[BEEF-vdW] LaCdPS (R-3m): elastic Debye temperature = 252.3 K
[rev-vdW-DF2] AgAuS2 (C2/m): elastic Debye temperature = 161.2 K